DFT results

PBEsol on r²SCAN geometries run on P substituting for Ru in amorphous Ru72B28, sample mean, one value per site (remark: the same calculation in r2SCAN missed its lab check; a learned potential made the glass; some hops differ from the host atom's; some hops end in hardly any well; only 2 sites gave a value; sites were chosen for an easy hop of the host's atom) finished: ΔQ relative to Ru self-diffusion (ΔEm − Eb, vacancy mechanism, Eb > 0 for attraction) = 0.19 eV
r2SCAN run on Ti substituting for Ru in amorphous Ru72B28, sample mean, one value per site (remark: this method missed its lab check; a learned potential made the glass; some hops differ from the host atom's; only 1 site gave a value; sites were chosen for an easy hop of the host's atom) finished: ΔQ relative to Ru self-diffusion (ΔEm − Eb, vacancy mechanism, Eb > 0 for attraction) = -0.58 eV
RPBE on r²SCAN geometries run on Hf on Ru's site in amorphous Ru80P20, mean over sites (remark: the same calculation in r2SCAN missed its lab check; a learned potential made the glass; other atoms move most in some hops; some hops end in hardly any well; sites were chosen for an easy hop of the host's atom) finished: ΔQ relative to Ru self-diffusion (ΔEm − Eb, vacancy mechanism, Eb > 0 for attraction) = -0.84 eV
r2SCAN run on Bi substituting for Ru in amorphous Ru50Ta50, sample mean, one value per site (remark: this method missed its lab check; a learned potential made the glass; some hops differ from the host atom's; only 1 site gave a value; sites were chosen for an easy hop of the host's atom) finished: ΔQ relative to Ru self-diffusion (ΔEm − Eb, vacancy mechanism, Eb > 0 for attraction) = -1.15 eV